## amorphous SiO2 with 4.1 OH per nm², reaction O-H* + Mo(C6H6)2 → O-Mo(C6H6)(C6H6·H)* at a full inhibitor layer of (dimethylamino)trimethylsilane (bound by SiMe3(NMe2) + H* → SiC3H9* + C2H7N; 2.8 per nm²), 1.45 nm² cell, gas at 10 Pa
transition-state theory on ωB97M-V//r²SCAN+rVV10 results
remark: not checked against measurements; a spectator ligand has slipped on or left its metal; a structure isn't fully relaxed; one patch of a glass that a learned potential made; the slab has a lower form; with estimated vibrations
log10(forward TOF / s⁻¹) at 250 °C, without the back reaction: -28.4